Relaxed structures from a DFT study of acetic acid adsorbed on a free monolayer of MoSe2

They can include metastable forms and reference structures, such as a clean host or a free molecule. Learned potentials proposed many of the starting structures, and made any amorphous part.

A slab (C2H4Mo16O2Se32), relaxed in r2SCAN+rVV10 with the first atom held:
56
Lattice="13.2216 0 0 -6.6108 11.4502 0 0 0 24" pbc="T T F"
Se 1.653 0.954 5
Se 4.957 0.955 4.996
Se 8.265 0.954 4.996
Se 11.569 0.955 4.998
Se 0 3.818 4.998
Se 3.305 3.819 4.996
Se 6.61 3.82 4.996
Se 9.916 3.818 4.998
Se -1.652 6.68 4.997
Se 1.653 6.681 4.999
Se 4.957 6.681 4.998
Se 8.262 6.68 4.997
Se -3.307 9.543 4.994
Se -0.001 9.543 4.998
Se 3.305 9.543 5
Se 6.611 9.543 5
Mo 6.612 1.911 6.649
Mo -0.002 1.91 6.654
Mo 3.305 1.913 6.653
Mo 9.916 1.909 6.654
Mo -1.653 4.772 6.654
Mo 1.653 4.773 6.654
Mo 4.957 4.772 6.654
Mo 8.263 4.772 6.654
Mo -3.306 7.636 6.651
Mo 0 7.635 6.655
Mo 3.305 7.635 6.656
Mo 6.61 7.634 6.655
Mo -4.956 10.494 6.656
Mo -1.656 10.494 6.653
Mo 1.651 10.497 6.655
Mo 4.959 10.497 6.656
Se 1.652 0.955 8.308
Se 4.961 0.956 8.3
Se 8.261 0.956 8.31
Se 11.568 0.956 8.311
Se 0 3.818 8.311
Se 3.305 3.82 8.311
Se 6.61 3.817 8.309
Se 9.915 3.819 8.31
Se -1.655 6.682 8.31
Se 1.652 6.68 8.312
Se 4.958 6.68 8.311
Se 8.265 6.681 8.31
Se -3.305 9.538 8.312
Se -0.004 9.544 8.312
Se 3.304 9.543 8.312
Se 6.612 9.542 8.313
H 2.374 1.608 11.043
O -3.061 11.12 11.235
O 3.235 1.886 11.392
H 5.803 1.864 11.404
C 3.981 0.763 11.508
H 5.969 0.172 11.963
C 5.358 1.069 12.005
H 5.301 1.432 13.032

A slab (C2H4Mo16O2Se32), relaxed in r2SCAN+rVV10 with the first atom held:
56
Lattice="13.2216 0 0 -6.6108 11.4502 0 0 0 24" pbc="T T F"
Se 1.653 0.954 5
Se 4.962 0.955 5
Se 8.267 0.955 5
Se 11.572 0.955 5.002
Se 0.002 3.819 5.004
Se 3.308 3.822 5.001
Se 6.614 3.819 5.003
Se 9.918 3.82 5.003
Se -1.65 6.681 5.005
Se 1.655 6.682 5.005
Se 4.96 6.681 5.006
Se 8.265 6.681 5.005
Se -3.304 9.542 5.002
Se 0.004 9.544 5.006
Se 3.308 9.544 5.006
Se 6.613 9.542 5.004
Mo 0.002 1.91 6.659
Mo 3.306 1.911 6.653
Mo 6.617 1.909 6.658
Mo 9.918 1.91 6.657
Mo -1.651 4.772 6.661
Mo 1.655 4.773 6.66
Mo 4.961 4.772 6.66
Mo 8.266 4.772 6.661
Mo -3.304 7.636 6.66
Mo 0.002 7.634 6.661
Mo 3.307 7.636 6.662
Mo 6.613 7.635 6.662
Mo -4.955 10.497 6.659
Mo -1.653 10.497 6.659
Mo 1.657 10.502 6.662
Mo 4.961 10.498 6.661
Se 1.657 0.956 8.315
Se 4.957 0.96 8.303
Se 8.269 0.96 8.318
Se 11.57 0.957 8.316
Se 0.002 3.817 8.316
Se 3.308 3.816 8.315
Se 6.614 3.815 8.318
Se 9.918 3.816 8.316
Se -1.651 6.681 8.317
Se 1.655 6.68 8.318
Se 4.961 6.68 8.318
Se 8.266 6.681 8.318
Se -3.304 9.543 8.317
Se 0.002 9.545 8.315
Se 3.308 9.546 8.319
Se 6.614 9.544 8.317
H -0.919 9.963 11.064
O 6.738 0.524 11.26
H 3.696 1.32 11.366
O -1.608 10.559 11.4
C 5.576 0.328 11.515
C 4.593 1.353 11.986
H 5.046 2.338 11.95
H 4.288 1.121 13.009

A slab (C2H4Mo16O2Se32), relaxed in r2SCAN+rVV10 with the first atom held:
56
Lattice="13.2216 0 0 -6.6108 11.4502 0 0 0 24" pbc="T T F"
Se 1.653 0.954 5
Se 4.957 0.956 4.997
Se 8.262 0.955 4.997
Se 11.568 0.956 4.995
Se 0 3.818 4.999
Se 3.305 3.817 4.999
Se 6.61 3.818 4.999
Se 9.916 3.819 4.997
Se -1.652 6.68 4.997
Se 1.653 6.679 4.999
Se 4.957 6.678 4.997
Se 8.264 6.679 4.996
Se -3.305 9.543 4.994
Se 0 9.542 4.997
Se 3.304 9.541 4.996
Se 6.612 9.543 4.996
Mo 4.957 10.498 6.65
Mo -0.002 1.908 6.653
Mo 3.307 1.91 6.655
Mo 6.61 1.909 6.654
Mo 9.916 1.909 6.652
Mo -1.653 4.772 6.654
Mo 1.653 4.771 6.656
Mo 4.958 4.772 6.656
Mo 8.263 4.772 6.654
Mo -3.305 7.636 6.652
Mo 0 7.634 6.654
Mo 3.306 7.634 6.654
Mo 6.611 7.632 6.651
Mo -4.955 10.494 6.655
Mo -1.654 10.495 6.652
Mo 1.652 10.496 6.654
Se 1.653 0.954 8.309
Se 4.958 0.952 8.311
Se 8.263 0.955 8.31
Se 11.566 0.954 8.309
Se -0.001 3.817 8.311
Se 3.306 3.817 8.312
Se 6.611 3.817 8.311
Se 9.915 3.817 8.31
Se -1.654 6.682 8.31
Se 1.653 6.681 8.311
Se 4.959 6.681 8.311
Se 8.264 6.683 8.31
Se -3.302 9.541 8.312
Se -0.002 9.543 8.31
Se 3.307 9.543 8.31
Se 6.609 9.54 8.301
H 0.695 0.662 11.079
O -4.773 10.152 11.236
O 0.04 0.031 11.416
H 5.432 9.233 11.428
C -5.939 10.289 11.512
H 6.849 8.249 11.907
C 6.362 9.216 11.997
H 6.107 9.404 13.042
